{"compound": "monoclinic HfO2", "system": "hafnium vacancy (V_{Hf}), charge +1, spin 1/2, about C1 symmetry, nucleus: O with 3 Hf at 2.10 to 2.22 Å and 1 O at 2.19 Å, with the most spin", "method": "HSE", "remark": "a lower, rearranged state exists; the state is in doubt", "principal ¹⁷O hyperfine value (smallest in size) [MHz]": 66.5, "principal ¹⁷O hyperfine value (middle in size) [MHz]": 66.8, "principal ¹⁷O hyperfine value (largest in size) [MHz]": -250, "core-polarization part of the isotropic ¹⁷O hyperfine coupling [MHz]": 90.8}
{"compound": "α-quartz SiO2", "system": "phosphorus-on-oxygen substitution (P_{O}), charge 0, spin 1/2, about C1 symmetry, nucleus: O with 2 Si at 1.61 Å, 3.13 Å from the atom with the most spin", "method": "HSE", "principal ¹⁷O hyperfine value (smallest in size) [MHz]": -0.50, "principal ¹⁷O hyperfine value (middle in size) [MHz]": -0.53, "principal ¹⁷O hyperfine value (largest in size) [MHz]": -11.2, "core-polarization part of the isotropic ¹⁷O hyperfine coupling [MHz]": 2.74}
{"compound": "ordered Hf0.5Zr0.5O2", "space_group": "Pc", "system": "zirconium vacancy (V_{Zr}), polar orthorhombic phase, Hf and Zr in alternate (001) planes, charge -1, spin 1/2, about C1 symmetry, nucleus: O with 1 O at 1.32 Å and 1 Hf at 2.39 Å, part of the defect and with the most spin", "method": "HSE", "remark": "the state is in doubt", "principal ¹⁷O hyperfine value (smallest in size) [MHz]": 48.9, "principal ¹⁷O hyperfine value (middle in size) [MHz]": 51.8, "principal ¹⁷O hyperfine value (largest in size) [MHz]": -262, "core-polarization part of the isotropic ¹⁷O hyperfine coupling [MHz]": 87.0}
{"compound": "ZnO", "system": "cobalt-on-zinc substitution (Co_{Zn}), charge +1, spin 2, about Cs symmetry, nucleus: O with 1 Co at 1.89 Å and 3 Zn at 2.02 to 2.03 Å, 1.89 Å from the atom with the most spin, mean of 3 alike", "method": "HSE", "principal ¹⁷O hyperfine value (smallest in size) [MHz]": -8.81, "principal ¹⁷O hyperfine value (middle in size) [MHz]": -13.4, "principal ¹⁷O hyperfine value (largest in size) [MHz]": -22.2, "core-polarization part of the isotropic ¹⁷O hyperfine coupling [MHz]": 6.63}
{"compound": "ZnGaInO4", "space_group": "P2/m", "system": "fluorine at an interstitial site paired with fluorine at an interstitial site (F_{i}–F_{i}), Ga and Zn ordered in rows, charge -1, spin 1/2, about Cs symmetry, nucleus: O with 2 Ga at 1.91 Å and 1 Zn at 2.24 Å, part of the defect and with the most spin", "method": "HSE", "remark": "this charge is never the stable one", "principal ¹⁷O hyperfine value (smallest in size) [MHz]": 77.5, "principal ¹⁷O hyperfine value (middle in size) [MHz]": 78.9, "principal ¹⁷O hyperfine value (largest in size) [MHz]": -287, "core-polarization part of the isotropic ¹⁷O hyperfine coupling [MHz]": 104}
{"compound": "monoclinic ZrO2", "system": "aluminum-on-zirconium substitution (Al_{Zr}), charge 0, spin 1/2, about C1 symmetry, nucleus: O with 1 Al at 2.11 Å and 2 Zr at 2.32 to 2.34 Å, with the most spin", "method": "HSE", "remark": "a lower, rearranged state exists", "principal ¹⁷O hyperfine value (smallest in size) [MHz]": 79.8, "principal ¹⁷O hyperfine value (middle in size) [MHz]": 80.9, "principal ¹⁷O hyperfine value (largest in size) [MHz]": -308, "core-polarization part of the isotropic ¹⁷O hyperfine coupling [MHz]": 111}
{"compound": "α-Al2O3", "system": "aluminum vacancy paired with a carbon-on-aluminum substitution (V_{Al}–C_{Al}), charge -1, spin 1/2, about C1 symmetry, nucleus: O with 3 Al at 1.77 to 1.86 Å, 3.14 Å from the atom with the most spin", "method": "HSE", "principal ¹⁷O hyperfine value (smallest in size) [MHz]": -0.23, "principal ¹⁷O hyperfine value (middle in size) [MHz]": -0.27, "principal ¹⁷O hyperfine value (largest in size) [MHz]": -10.4, "core-polarization part of the isotropic ¹⁷O hyperfine coupling [MHz]": 2.62}
{"compound": "MgO", "system": "magnesium vacancy (V_{Mg}), charge +1, spin 3/2, about C2v symmetry, nucleus: O with 6 Mg at 2.07 to 2.14 Å, 2.94 Å from the atom with the most spin, mean of 8 alike", "method": "HSE", "remark": "HSE06, which gave the structure, may spread the hole too far", "principal ¹⁷O hyperfine value (smallest in size) [MHz]": 1.05, "principal ¹⁷O hyperfine value (middle in size) [MHz]": 1.08, "principal ¹⁷O hyperfine value (largest in size) [MHz]": -4.15, "core-polarization part of the isotropic ¹⁷O hyperfine coupling [MHz]": 1.39}
{"compound": "HfSiO4", "space_group": "I41/amd", "system": "N on O's site, charge +2, spin 1/2, about C1 symmetry, nucleus: O with 1 Si at 1.60 Å and 2 Hf at 2.14 to 2.33 Å, 2.48 Å from the atom with the most spin", "method": "HSE", "remark": "a lower, rearranged state exists", "principal ¹⁷O hyperfine value (smallest in size) [MHz]": 1.69, "principal ¹⁷O hyperfine value (middle in size) [MHz]": 2.02, "principal ¹⁷O hyperfine value (largest in size) [MHz]": -25.7, "core-polarization part of the isotropic ¹⁷O hyperfine coupling [MHz]": 7.49}
{"compound": "rutile (TiO2)", "system": "copper-on-titanium substitution (Cu_{Ti}), charge -1, spin 1, about D2h symmetry, nucleus: O with 2 Ti at 1.90 to 1.92 Å and 1 Cu at 1.99 Å, 1.99 Å from the atom with the most spin, mean of 4 alike", "method": "HSE", "principal ¹⁷O hyperfine value (smallest in size) [MHz]": -12.5, "principal ¹⁷O hyperfine value (middle in size) [MHz]": -13.1, "principal ¹⁷O hyperfine value (largest in size) [MHz]": -51.6, "core-polarization part of the isotropic ¹⁷O hyperfine coupling [MHz]": 10.7}
{"compound": "β-Ga2O3", "space_group": "C2/m", "system": "N on O's site next to interstitial H, charge +1, spin 1/2, on the O site with 3 Ga at a mean 1.87 Å, about C1 symmetry, nucleus: O with 3 Ga at 1.84 to 1.96 Å, 2.68 Å from the atom with the most spin", "method": "HSE", "remark": "this charge is never the stable one", "principal ¹⁷O hyperfine value (smallest in size) [MHz]": -11.4, "principal ¹⁷O hyperfine value (middle in size) [MHz]": -11.5, "principal ¹⁷O hyperfine value (largest in size) [MHz]": -38.7, "core-polarization part of the isotropic ¹⁷O hyperfine coupling [MHz]": 7.37}